DFT results

Within r2SCAN, Ce₂CdN₂Se₂ [#137] is found to have a N 2p orbital occupancy per atom of 3.6, a nitrogen 2p band centre (filled states only, valence band top at zero) of -1.99 eV, a Se 4p orbital occupancy per atom of 4.9 and a selenium 4p band centre (filled states only, valence band top at zero) of -2.05 eV.